Q: What does r2SCAN+rVV10+SOC give for Pb4SeS2Te [C2/m, no. 12]?
A: The mean atomic volume is 29 Å³/atom.

Task: estimate the DFT (PBEsol) result for GaInZn2Sr [I4mm, no. 107].
Answer: mean atomic volume 22 Å³/atom

Task: estimate the MS1 result for Cd3Mg2S5 [R3m, no. 160] ((0001)-plane biaxial strain: +0.75%).
Answer: mean atomic volume 25 Å³/atom

Task: estimate the vdW-DF-cx result for Cu2TiY [P4/mmm, no. 123].
Answer: mean atomic volume 17 Å³/atom